Computed values

Q: What does r²SCAN ΔSCF on r²SCAN+rVV10 geometries give for an I atom (bonded to Si) of intact adsorbed SiH2I2 on clean p(2×2)-reconstructed Si0.5Ge0.5(100) surface with asymmetric dimers (coverage 0.82 per nm²) (remark: not checked against measurements; one random arrangement of the alloy; at best metastable, as a reacted form is lower)?
A: The I 3d5/2 CLS in the initial-state approximation, relative to I bonded to Si in isolated SiH2I2 molecules is 0.75 eV.